Simulation summary

- CMgN<sub>2</sub>Zr<sub>2</sub> (P-3m1, no. 164): DFT (r2SCAN) formation energy from the elements -1.36 eV atom⁻¹
- Fe7Si (Pm-3), (110) surface: DFT (r2SCAN) surface energy 2.22 J/m2